Calculated properties

Q: What does r2SCAN+rVV10 give for Ag₃VS₄ (space group P4̄3m)?
A: The electron DOS mass m_de is 13 m_e, the CB effective density of states at 300 K is 1.2e+21 cm⁻³, the energy of the next conduction band above the lowest one is 0.00 eV, the hole effective mass m_p* is 0.77 m_e, the hole density-of-states effective mass is 2.0 m_e and the hole effective density of states (Nv) at 300 K is 7.2e+19 cm⁻³.

Q: What does r²SCAN give for Na₂SrCeO₄ (space group P2/m)?
A: The electron DOS mass m_de is 20 m_e, the CB effective density of states at 300 K is 2.3e+21 cm⁻³, the energy of the next conduction band above the lowest one is 0.14 eV, the hole effective mass m_p* is 3.5 m_e, the hole density-of-states effective mass is 4.9 m_e and the hole effective density of states (Nv) at 300 K is 2.7e+20 cm⁻³.

Q: What does r²SCAN give for Sr6Al7O16F (space group I-42d)?
A: The electron DOS mass m_de is 0.54 m_e, the CB effective density of states at 300 K is 1e+19 cm⁻³, the energy of the next conduction band above the lowest one is 1.06 eV, the hole effective mass m_p* is 28 m_e, the hole density-of-states effective mass is 18 m_e and the hole effective density of states (Nv) at 300 K is 1.9e+21 cm⁻³.

Task: estimate the r2SCAN+rVV10 result for C₁₂H₁₄N₆Ni (space group P1̄).
Answer: electron DOS mass m_de 2.0 m_e, CB effective density of states at 300 K 7.3e+19 cm⁻³, energy of the next conduction band above the lowest one 0.39 eV, hole effective mass m_p* 4.7 m_e, hole density-of-states effective mass 8.2 m_e and hole effective density of states (Nv) at 300 K 5.9e+20 cm⁻³